According to RPBE//r2SCAN+rVV10, the reaction SiCl2(g) → SiCl2* (addition to dangling bonds; one Si atom bonds to the bare site) at a bare Si atom on otherwise H-covered 3C-SiC(001)-2×1 (a neighbouring Si bears H, 1.52 nm² cell) (remark: not checked against measurements) has an adsorption energy before reaction, E(adsorbed) − E(separated) of 0.20 eV and an E_rxn (product vs. separated reactants) of -0.87 eV.
According to r2SCAN+rVV10, the reaction In-O-H* + TiCl4 → In-O-TiCl3* + HCl (next cycle's ligand exchange; following O-H* + InMe3 → O-InMe2* + CH4 and then O-InMe2* + H2O → O-InMe(OH)* + CH4 and then O-InMe(OH)* + H2O → O-In(OH)2* + CH4; the grafted In is bonded to one O and one OH of the surface) on α-cristobalite SiO2(101) with a single-silanol surface concentration of 4.9 × 10¹⁴ cm⁻² (in-plane supercell area of 1.63 nm²) (remark: not checked against measurements; the starting surface has a lower form) has an E(pre-reaction complex) − E(surface) − E(gas-phase reactant) of -1.56 eV and a ΔE from infinitely separated reactants to infinitely separated products for the best of the sites tested of -0.52 eV.
At the RPBE//r2SCAN+rVV10 level, the reaction SiH3CH3(g) + H* → SiH2CH3* + H2(g) (exchange with a surface group; the two bonds swap partners) at a surface Ge atom on (2×1) phase of H-covered Ge(001) (A = 2.56 nm² per surface cell) (remark: not checked against measurements) shows an adsorption energy before reaction, E(adsorbed) − E(separated) of 0.20 eV, a reaction energy ΔE, separated reactants → separated products of -0.04 eV, a reaction energy from separated reactants to adsorbed products, before desorption of -0.05 eV and a desorption energy of the volatile product of 0.01 eV.
At the rev-vdW-DF2//r2SCAN+rVV10 level, the etch step (*Si)2(*SiH)Si• + SF6(g) → (*Si)2(*SiH)SiF + SF5(g) (the dangling bond taking F from SF6) on Si(100)-2×1 with the dangling bond of every dimer atom saturated by one H (simulation cell of 1.18 nm²) (remark: not checked against measurements) shows an E_ads = E(surface + reactant) − E(surface) − E(reactant) of -0.22 eV, an overall reaction energy (isolated reactants to isolated products) of -1.65 eV, a reaction energy from separated reactants to adsorbed products of -1.96 eV and an E_des of the gaseous product of 0.31 eV.
According to r2SCAN+rVV10, the etch step (*N)3Si(NH2) + HF(g) → (*N)3SiF + NH3(g) (HF replacing NH2, with a neighbouring group of the surface as the proton's relay) on Si3N4 (amorphous, surface NH2: 4.3 nm⁻², surface NH: 4.3 nm⁻²) (Si center with Si-N distances of 1.73, 1.73, 1.79 and 1.79 Å before reaction, 1.73 Å bond cleaved, 1.16 nm² simulation cell) (remark: not checked against measurements; one patch of a glass that a learned potential made; one site of one small amorphous model; the surface is metastable, as it has a lower form) has an E_ads = E(surface + reactant) − E(surface) − E(reactant) of -1.01 eV.
According to HSE06-D3(BJ)//r2SCAN+rVV10, the reaction Mg(C5H5)2(g) → MgC5H5* + C5H5* (dissociative adsorption; MgC5H5 goes to the Ga atom and C5H5 to the As atom) at two top atoms that face each other across a trough (bare Ga and bare As) on clean GaAs(110) (1.35 nm² cell) (remark: not checked against measurements) has an adsorption energy before reaction, E(adsorbed) − E(separated) of -1.20 eV and an E_rxn (product vs. separated reactants) of 0.53 eV.
At the HSE06-D3(BJ)//r2SCAN+rVV10 level, the reaction O-H* + InEt3 → O-InEt2* + C2H6 (first ligand exchange) on a-InGaZnO4 (6.9 OH/nm²) (in-plane supercell area of 1.16 nm²) (remark: not checked against measurements; one patch of a glass that a learned potential made) shows an E(pre-reaction complex) − E(surface) − E(gas-phase reactant) of -1.57 eV, an overall reaction energy ΔE (isolated reactants → isolated products) of -2.35 eV, a ΔE from infinitely separated reactants to infinitely separated products for the best of the sites tested of -2.44 eV, a reaction energy from isolated reactants to adsorbed products (before desorption) of -2.70 eV and an energy of desorption of the volatile reaction product of 0.35 eV.
According to HSE06-D3(BJ)//r2SCAN+rVV10, the ligand transfer O* + SiF4 → O-SiF3* + F*, which hands F to a top Zr atom (originally bonded to 6 O) on clean m-ZrO2(-111) (surface area of 1.33 nm² per cell) (remark: not checked against measurements) has an E_ads of the reactant prior to reaction (more negative = stronger binding) of -1.97 eV and a product energy with respect to the separated reactants of -2.13 eV.